## Mo2 Se1 Te7 W2 [Pm, no. 6]
r²SCAN+rVV10 results
volumetric mass density: 8.405 g/cm³
average nearest-neighbour interatomic distance: 2.675 Å
unit-cell parameter a: 6.084 Å
unit cell dimension b: 3.513 Å
length of lattice vector c: 14.16 Å
conventional unit cell angle β: 90.00 degrees

## Co1 Ni5 [Cmmm, no. 65]
r2SCAN results
volumetric mass density: 9.240 g/cm³
average nearest-neighbour interatomic distance: 2.451 Å
unit-cell parameter a: 3.489 Å
unit cell dimension b: 10.45 Å
length of lattice vector c: 3.475 Å
average distance from the Ni site to its 12 nearest neighbors: 2.463 Å

## K2Te [P4/nmm]
HSE06 results
volumetric mass density: 2.691 g/cm³
average nearest-neighbour interatomic distance: 3.464 Å
unit-cell parameter a: 5.302 Å
length of lattice vector c: 9.037 Å
first-shell ⟨d⟩ at the K site: 3.909 Å
measured: K2Te (fluorite, Fm-3m): density 2.52 g/cm³ (pycnometric)

## Hg3 Pb1 S4 [P$\bar{4}$3m, no. 215]
r2SCAN results
volumetric mass density: 6.894 g/cm³
average nearest-neighbour interatomic distance: 2.612 Å
unit-cell parameter a: 6.089 Å
mean separation ⟨d⟩ between mercury and its 4 closest neighbors: 2.584 Å
mean separation ⟨d⟩ between lead and its 4 closest neighbors: 2.810 Å

## Cd1 O6 Sr5 [C2/m, no. 12]
r2SCAN results
volumetric mass density: 5.449 g/cm³
average nearest-neighbour interatomic distance: 2.514 Å
unit-cell parameter a: 6.229 Å
unit cell dimension b: 10.79 Å
length of lattice vector c: 6.217 Å
conventional unit cell angle β: 109.5 degrees

## K2RuClBr5 [I4mm]
PBEsol results
volumetric mass density: 3.970 g/cm³
average nearest-neighbour interatomic distance: 2.677 Å
unit-cell parameter a: 7.170 Å
length of lattice vector c: 9.994 Å
average distance from the K site to its 12 nearest neighbors: 3.569 Å

## As3 In4 N1 [Pmm2, no. 25]
r2SCAN results
volumetric mass density: 5.881 g/cm³
average nearest-neighbour interatomic distance: 2.411 Å
unit-cell parameter a: 4.113 Å
unit cell dimension b: 8.327 Å
length of lattice vector c: 5.755 Å
first-shell ⟨d⟩ at the In site: 2.429 Å

## Ag1 Mg2 Y3 [P4/mmm, no. 123]
r2SCAN results
volumetric mass density: 4.458 g/cm³
average nearest-neighbour interatomic distance: 3.214 Å
unit-cell parameter a: 3.734 Å
length of lattice vector c: 11.31 Å
first-shell ⟨d⟩ at the Y site: 3.404 Å

## Pd5 Pt3 Si4 [I$\bar{4}$2m, no. 121]
r2SCAN results
volumetric mass density: 11.09 g/cm³
average nearest-neighbour interatomic distance: 2.460 Å
unit-cell parameter a: 5.601 Å
length of lattice vector c: 11.74 Å
mean separation ⟨d⟩ between platinum and its 10 closest neighbors: 2.692 Å
mean separation ⟨d⟩ between palladium and its 10 closest neighbors: 2.694 Å

## Pb2 S3 Se1 [Fmm2, no. 42]
r2SCAN results
volumetric mass density: 6.603 g/cm³
average nearest-neighbour interatomic distance: 2.464 Å
unit-cell parameter a: 7.617 Å
unit cell dimension b: 8.824 Å
length of lattice vector c: 8.823 Å
average distance from Se to the nearest atom: 2.224 Å

## As1 Ba3 H3 Mg3 Sb2 [R3, no. 146]
r2SCAN results
volumetric mass density: 4.503 g/cm³
average nearest-neighbour interatomic distance: 2.319 Å
unit-cell parameter a: 8.084 Å
length of lattice vector c: 15.76 Å
mean separation ⟨d⟩ between arsenic and its 3 closest neighbors: 2.619 Å
mean separation ⟨d⟩ between antimony and its 3 closest neighbors: 2.809 Å

## In1 K1 O6 Si2 [C2/c, no. 15]
r2SCAN results
volumetric mass density: 4.122 g/cm³
average nearest-neighbour interatomic distance: 1.775 Å
unit-cell parameter a: 9.990 Å
unit cell dimension b: 9.439 Å
length of lattice vector c: 5.390 Å
conventional unit cell angle β: 104.0 degrees

## Cu2 Ir1 Ti1 [Pmm2, no. 25]
r2SCAN results
volumetric mass density: 11.37 g/cm³
average nearest-neighbour interatomic distance: 2.554 Å
unit-cell parameter a: 2.867 Å
unit cell dimension b: 3.499 Å
length of lattice vector c: 5.349 Å
average distance from the Ir site to its 13 nearest neighbors: 2.749 Å

## InB5P3Sb3 [P3m1]
r2SCAN results
volumetric mass density: 5.054 g/cm³
average nearest-neighbour interatomic distance: 2.102 Å
unit-cell parameter a: 3.374 Å
length of lattice vector c: 20.89 Å
average distance from the B site to its 4 nearest neighbors: 2.105 Å

## Ga2 Ge3 In1 La3 Y3 [C2, no. 5]
r2SCAN results
volumetric mass density: 6.089 g/cm³
average nearest-neighbour interatomic distance: 2.882 Å
unit-cell parameter a: 9.414 Å
unit cell dimension b: 11.29 Å
length of lattice vector c: 6.116 Å
conventional unit cell angle β: 104.2 degrees

## B2 MgO
r2SCAN results
volumetric mass density: 3.707 g/cm³
average nearest-neighbour interatomic distance: 2.272 Å
unit-cell parameter a: 2.623 Å
minimum distance from Mg to any other atom: 2.272 Å
measured: MgO (rock salt, Fm-3m): density 3.579 g/cm³ (293 K, bulk density)